BaY2O4 (space group Pnma), O migration by the vacancy mechanism, charge: -2, path: the easiest that leads in all three directions / r²SCAN on a learned potential's paths / E_m (3D) 1.46 eV
Ti6ON2 (space group P-31m), (0001) surface, ending in 3 Ti over ON2 / r²SCAN / surface energy γ 2.77 J/m2
Ca4SSb2 (space group #122), (001) facet, terminated by a half layer of S, with 2 Ca beneath, from the bulk band edges / r²SCAN+rVV10 / conduction band minimum below the vacuum level 2.24 eV
type-II clathrate Ge, hydrogen interstitial (H_{i}) / HSE06 (remark: further charges may be stable) / (+/−) thermodynamic transition level above the valence band edge 1.39 eV / (+/−) thermodynamic transition level below the conduction band edge 0.03 eV
AlK2LiP2 (space group #72), (010) facet, K-terminated, with P beneath, from the bulk band edges / r²SCAN (remark: The ionisation energy lies outside the usual range, so it may be wrong) / valence band maximum below the vacuum level 1.79 eV
CdAlSbTe (space group R3m), (0001) surface, ending in half a plane of Cd over Sb and, on the other side, ending in half a plane of Cd over Te / r²SCAN+rVV10 / average surface formation energy 0.81 J/m2 / directionally averaged mean tensile surface stress f 0.6 N/m
theta-Al2O3, defect pair of nitrogen on the oxygen site and a hydrogen interstitial (N_{O}–H_{i}) / PBE0 / pair binding energy (energy cost of separating the pair) for N_{O}⁺ + H_{i}⁺ -> (N_{O}–H_{i})²⁺ -0.30 eV / pair binding energy (energy cost of separating the pair) for N_{O}⁻ + H_{i}⁺ -> (N_{O}–H_{i})⁰ 2.14 eV / pair binding energy (energy cost of separating the pair) for N_{O}⁻ + H_{i}⁻ -> (N_{O}–H_{i})²⁻ -0.78 eV
OTi6 (space group #163), dilute limit of Al doping / r²SCAN (remark: it replaces Ti) / heat of solution ΔH_sol at the solubility limit 0.98 eV / volume difference relative to the pure host -1.3 Å³ per solute atom